Simulation summary

gaseous CoGa2(C5H10O2)2(tBu)4 (C5H10O2 has SMILES CC(C)(C[O-])C[O-]), from the crystal with space group P-1, 3 formula units per primitive cell, an ordered model of a disordered crystal; rev-vdW-DF2; dipole moment 0.40 D; mean distance between bonded cobalt and oxygen atoms 1.933 Å; mean distance between bonded gallium and oxygen atoms 1.985 Å; mean distance between bonded gallium and carbon atoms 2.007 Å
gaseous Mo(OSi(OSiH3)3)(CH3O)Cl4; ωB97X-D3(BJ); dipole moment 2.91 D
gaseous triplet IrH(SiHCl2)Cl3; ωB97X-D3(BJ) (remark: a species has a lower, rearranged form; a species is a high-lying triplet, not what would really form); dipole moment 2.30 D
gaseous WH2(CH3CH2O)Cp; ωB97X-D3(BJ); dipole moment 1.75 D
gaseous Ni(CH3O)(EtCp); ωB97X-D3(BJ); dipole moment 1.64 D
gaseous Ru(acac)2(cod), name: bis(acetylacetonato)(1,5-cyclooctadiene)ruthenium; ωB97M-V without VV10//ωB97X-D3(BJ); dipole moment 0.78 D
gaseous Mo(SiCl3)Cp(CO)2; ωB97X-D3(BJ); dipole moment 4.23 D
an isolated pair of neutral Hf and Tl atoms, lowest electronic state found, positive if the Tl end is positive; scalar-relativistic r2SCAN; dipole moment with the atoms 1 Å apart -4.66 D; dipole moment with the atoms 1.1 Å apart -0.16 D; dipole moment with the atoms 1.2 Å apart -0.78 D; dipole moment with the atoms 1.3 Å apart -1.38 D; dipole moment with the atoms 1.4 Å apart -1.78 D; dipole moment with the atoms 1.5 Å apart -1.91 D
gaseous TiCpBrCl2; ωB97X-D3(BJ); dipole moment 4.82 D
gaseous Ti(C15H39N4Si3)(Me) (C15H39N4Si3 has SMILES C[Si](C)(C)[N-]CCN(CC[N-][Si](C)(C)C)CC[N-][Si](C)(C)C), from the crystal with space group Pbca, 8 formula units per primitive cell, hypothetical packing copied from the Zr analogue; rev-vdW-DF2; dipole moment 3.07 D; mean distance between bonded titanium and nitrogen atoms 2.106 Å; mean distance between bonded titanium and carbon atoms 2.138 Å
gaseous TiBrCl3; ωB97X-D3(BJ); dipole moment 0.17 D
gaseous In(CH3)2Br; ωB97X-D3(BJ); dipole moment 3.80 D
gaseous Cu(hfac)2(C4H4N2) (C4H4N2 has SMILES c1cncnc1), of the crystal in space group I41cd, Z = 8 (primitive cell); rev-vdW-DF2; dipole moment 6.55 D; mean distance between bonded copper and oxygen atoms 1.958 Å; mean distance between bonded copper and nitrogen atoms 2.004 Å
gaseous Pt(SiHClCH3)(CH3)(CO)2; ωB97X-D3(BJ); dipole moment 3.52 D
gaseous NbPhF4, name: tetrafluoro(phenyl)niobium; ωB97M-V without VV10//ωB97X-D3(BJ); dipole moment 2.99 D
gaseous SePhCl, name: chloro(phenyl)selenium; ωB97M-V without VV10//ωB97X-D3(BJ); dipole moment 2.85 D
gaseous Mo(N(CH3)2)3(SiHCl2); ωB97X-D3(BJ); dipole moment 5.89 D
gaseous MoH2(cyclo[C(CHCH3)CHCHCHCH])(EtCp); ωB97X-D3(BJ); dipole moment 1.31 D
gaseous Mo(SiH3O)2(acac)2, acac: acetylacetonate; ωB97X-D3(BJ); dipole moment 5.29 D
gaseous GaCl2F; ωB97X-D3(BJ); dipole moment 0.81 D
gaseous BCpMe2, name: (cyclopentadienyl)dimethylborane; ωB97M-V without VV10//ωB97X-D3(BJ); dipole moment 0.45 D
gaseous V(C16H22Si2) (C16H22Si2 has SMILES C[Si](C)(c1ccccc1)[Si](C)(C)c1ccccc1), from the crystal with space group Pnma, 4 formula units per primitive cell; rev-vdW-DF2; dipole moment 0.02 D; mean distance between bonded vanadium and carbon atoms 2.191 Å
gaseous RuH2Cl2; ωB97X-D3(BJ); dipole moment 0.47 D
gaseous W(CH3O)(CH3)5; ωB97X-D3(BJ); dipole moment 2.24 D
gaseous Al(C4H11N)(StBu)3 (C4H11N has SMILES CCN(C)C), from the crystal with space group Pbca, 8 formula units per primitive cell; rev-vdW-DF2; dipole moment 3.26 D; mean distance between bonded aluminum and sulfur atoms 2.249 Å; mean distance between bonded aluminum and nitrogen atoms 2.079 Å
gaseous CoH(OOSi(OSiH3)3)Cp(CO); ωB97X-D3(BJ); dipole moment 6.29 D
gaseous Hf(OMe)4(SMe2), name: (dimethyl sulfide)tetramethoxohafnium; ωB97M-V without VV10//ωB97X-D3(BJ); dipole moment 1.77 D
gaseous Cr(C5Me5)(C6H10)(NO) (C6H10 has SMILES C=C(C)C(=C)C), of the crystal in space group P21/c, Z = 4 (primitive cell); rev-vdW-DF2; dipole moment 3.36 D; mean distance between bonded chromium and nitrogen atoms 1.661 Å; mean distance between bonded chromium and carbon atoms 2.198 Å
gaseous Rh(CH2CHCHCH2)(CH3S); ωB97X-D3(BJ); dipole moment 3.30 D
gaseous RhHBrCl(CO); ωB97X-D3(BJ); dipole moment 1.06 D
gaseous TiH2CpCl; ωB97X-D3(BJ); dipole moment 3.48 D
gaseous AlC11H31OSi3, the monomer of Al2(CH2SiMe3)4(OSiMe3)2 (CH2SiMe3 has SMILES C[Si](C)(C)[CH2-]), from the crystal with space group P-1, 2 formula units per primitive cell, hypothetical packing copied from the In analogue; rev-vdW-DF2; dipole moment 0.76 D